N2 Ta1 Zr1 [P6̄2m] was studied in rMS-RPBEl, where its E_form equals -1.06 eV atom⁻¹.